1. bixbyite In2O3 (Ia-3), Ni on In's site, charge 0, spin 1/2, on the In site with 6 O at a mean 2.18 Å, about Ci symmetry, nucleus: In with 6 O at 2.11 to 2.25 Å, 3.79 Å from the atom with the most spin, mean of 2 alike: r²SCAN on HSE06 geometries NQCC of ¹¹⁵In -132 MHz, Voronoi spin population of the atom 0.001 electrons